Computed values

Within PBEsol on r2SCAN+rVV10 geometries, a vacuum-separated ZrO2 (011) slab containing 6 cation planes and constructed from the non-centrosymmetric orthorhombic structure (space group Pca2_1) (c-axis polarization, 38 Å² cell, 3 H2O added to each surface, 1 H⁺ relocated from the positively poled to the negatively poled surface) (remark: not checked against measurements; sensitive to the arrangement of H) is found to have a difference in vacuum energy level, positively poled face minus negatively poled face of 0.23 eV.
a vacuum-separated HfO2 (101) slab containing 8 cation planes and constructed from the non-centrosymmetric orthorhombic structure (space group Pca2_1) (c-axis polarization, 36 Å² cell, 3 H2O added to each surface, 1 H⁺ relocated from the positively poled to the negatively poled surface) was studied in r2SCAN on r2SCAN+rVV10 geometries (remark: not checked against measurements; some molecules are loosely bound and turn easily; sensitive to the arrangement of H), where its difference in vacuum energy level, positively poled face minus negatively poled face equals 0.99 eV.
a vacuum-separated Hf0.5Zr0.5O2 (100) slab containing 6 cation planes and constructed from the non-centrosymmetric orthorhombic structure (space group Pca2_1) (c as the polar axis, Hf layers alternating with Zr layers, each surface carrying 3 adsorbed H2O per 26 Å²) was studied in r2SCAN on r2SCAN+rVV10 geometries (remark: not checked against measurements; some molecules are loosely bound and turn easily; sensitive to the arrangement of H), where its difference in vacuum energy level, positively poled face minus negatively poled face equals -1.31 eV.